{"compound": "InGaZnO4 with an amorphous structure", "system": "In atom (neighbours O at 2.06, 2.08, 2.11, 2.14 and 2.17 Å; nearest metal Ga at 3.07 Å; 3.7 Å from the defect) at an O vacancy (charge +1; the missing O was bonded to 1 In, 2 Ga and 1 Zn; nearest metals Ga at 1.8 Å, Zn at 2.1 Å, In at 2.3 Å, Ga at 2.3 Å and Ga at 3.4 Å)", "method": "HSE06 on r2SCAN geometries", "remark": "not checked against measurements; a learned potential made the glass; it may ionize in a larger cell; this method's Ga and In couplings were 30 to 70% too small in two measured radicals; the isotropic part lacks core polarization; this form is never the stable one in HSE06", "Fermi contact term for ¹¹⁵In [MHz]": 74.4, "principal hyperfine parameter Aii of ¹¹⁵In (smallest in magnitude) [MHz]": 73.8, "A_mid(¹¹⁵In) (hyperfine principal value of intermediate magnitude) [MHz]": 74.2, "largest-magnitude eigenvalue of the In-115 hyperfine matrix [MHz]": 75.2}
{"compound": "low quartz (silicon dioxide)", "system": "point defect H_i, charge -1, C1 symmetry, local vibrational mode: the 2nd highest of 3, a bend or wag of H across its bond to Si", "method": "RPBE at r2SCAN's lattice", "remark": "may lie within the host's longitudinal optical band", "ν_harm [1/cm]": 1275}